Calculated properties

Sr2BiScO6 (P21/c), Bi vacancy by DD-RSH-CAM → (+3/+2) triple donor level above the valence band 2.13 eV, (+3/+2) triple donor level below the conduction band 2.88 eV, (−1/−5) transition level above the valence band 3.28 eV, (−1/−5) transition level below the conduction band 1.72 eV
Ba2Ir3O8 (C2/m) by DFT (r2SCAN) → theoretical E_g^SOC 0.18 eV
FeNi₂ (I4₁/amd, tetragonal) by r2SCAN + SOC → m_orb(Fe) for M ∥ c 0.052 μB, orbital contribution to the Fe magnetic moment with spins oriented along the a axis 0.053 μB
Mg2Ir3PtGe4 (P-4m2) by DFT (r2SCAN) → EFG tensor eigenvalue V_zz for Pt 20.6 ×10²¹ V/m², EFG asymmetry (Pt) 0.00
TiP₃TeO₁₂ (R3c, rhombohedral) by DFT (r2SCAN) → bulk elastic modulus 80 GPa
TiN(001)–anti-anatase-structured Mo₂N(101) interface by r2SCAN+rVV10 → contact angle θ 57 deg
BaSr₂TiO₅ (Immm, orthorhombic) by DFT (r2SCAN) → electron polaron mass 7.6 m_e
Ni2CoSi (P21/m) by r2SCAN + SOC → magnetocrystalline anisotropy K 0.056 MJ/m³, MAE 0.015 meV per magnetic atom
NbO(AsO₄) (P4/n, tetragonal), Pr substitutional on Nb (PrNb), growth conditions giving the lowest defect formation energy by r2SCAN with HSE06 band edges → E_form at the VBM (q = +1) 4.33 eV, E_form at the VBM (q = -1) 7.34 eV, E_form at the VBM (q = -2) 9.29 eV
Mn₃PdO₈ (R3̄m, rhombohedral) by r2SCAN+U+rVV10 → single-axis rms displacement u_rms (Mn, 0 K) 0.036 angstrom, single-axis rms displacement u_rms (Pd, 0 K) 0.030 angstrom, single-axis rms displacement u_rms (O, 0 K) 0.051 angstrom
Y₃FeIn₂Al₃ (P6̄2m, hexagonal) by r2SCAN + SOC → Y orbital magnetic moment (spin quantization axis along [120]) -0.005 μB, Fe orbital magnetic moment (spin quantization axis along [120]) 0.053 μB
Ba₂InTaO₆ (barium indium tantalate) (Fm3̄m, cubic), W substitutional on Ta (WTa) by r2SCAN with HSE06 band edges (remark: further charges may be stable) → zero-phonon line energy E_ZPL for capture of a hole by the defect with charge 0 4.12 eV, lattice relaxation energy for hole capture by the 0 charge state 0.88 eV, ⟨ħω⟩ (h⁺ capture, initial q = 0) 83 meV, lower-bound estimate of the Huang–Rhys parameter S for hole trapping in charge state 0 10.5, classical NMP hole-capture barrier (initial charge state 0) 3.00 eV, PL band maximum ħω_max for radiative capture of a VBM hole in charge state 0 3.24 eV